With harmonic transition-state theory on RPBE//rev-vdW-DF2, we obtain for the reaction RuCp2* → Ru(cyclo[CCHCHCHCH])(Cp)* + H* on Ru(0001) precovered with 7.5 CO per nm² (1.59 nm² cell) (remark: any barrier to entering the layer is left out; may be too fast, as any rise to the separated fragments isn't counted) a log10 of the reactive uptake coefficient at 300 °C, excluding site blocking by the layer of -17.8.
With harmonic transition-state theory on RPBE//rev-vdW-DF2, we obtain for HCOOH(ads) → HCOO(ads) + H(ads) on acetylacetonate-covered Mo(110) (2.3 ligands/nm²) (1.75 nm² cell, acac: acetylacetonate) (remark: the layer has a lower arrangement that the search missed; any barrier to entering the layer is left out) a log10 of the reactive uptake coefficient at 300 °C, excluding site blocking by the layer of -9.0.
Calculations on the Ir(111) surface step HCOOH(a) → COOH(a) + H(a) (1.9 MeCp/nm² preadsorbed) (1.61 nm² cell) with harmonic transition-state theory on r2SCAN+rVV10//rev-vdW-DF2 (remark: the same calculation in rev-vdW-DF2 missed its lab check on clean surfaces' barriers; any barrier to entering the layer is left out) yield a log10 of the reactive uptake coefficient at 300 °C, excluding site blocking by the layer of -0.5.